First-principles data

Calculations on molybdenum incorporated on the aluminum sublattice in AlN (aluminum nitride) (charge -1, spin 2, about C1 symmetry, nucleus: Al with 4 N at 1.82 to 1.90 Å, 3.19 Å from the atom with the most spin) with PBEsol on HSE06 geometries yield an aluminum-27 nuclear quadrupole coupling eQV_zz/h of -4.50 MHz and an integrated spin magnetization in the atom's Voronoi volume of 0.043 electrons. Calculations on the nitrogen–nitrogen complex (N_{O}–N_{O}) in theta-aluminum oxide (charge +1, spin 1/2, on the O site with 3 Al at a mean 1.79 Å and the O site with 3 Al at a mean 1.79 Å, about C2h symmetry, nucleus: Al with 4 O at 1.75 to 1.80 Å, 4.56 Å from the atom with the most spin, mean of 4 alike) with r2SCAN on HSE06 geometries (remark: this charge is never the stable one) yield an aluminum-27 nuclear quadrupole coupling eQV_zz/h of 5.78 MHz and an integrated spin magnetization in the atom's Voronoi volume of 0.001 electrons.